Computed values

With DFT (PBEsol), we obtain for TlSe-type InGaSe2 (I4/mcm) a ΔEf of -0.50 eV per atom. With DFT (PBEsol), we obtain for Ga2VZr6 (P-62m, hexagonal) a cell volume per atom of 19.8 Å^3/atom.